1. trigonal Ca3Rh2H9 (P-3m1, #164): GGA-PBEsol heat of formation -0.61 eV/atom
2. triclinic Ba3N2O2(OH)4 (P-1, #2): HSE06+D3 heat of formation -1.65 eV/atom
3. monoclinic Li2Be2SiTe5 (C2, #5): r²SCAN heat of formation -0.55 eV/atom
4. tetragonal LaNiBH (P4/nmm, #129): r²SCAN+rVV10 heat of formation -0.51 eV/atom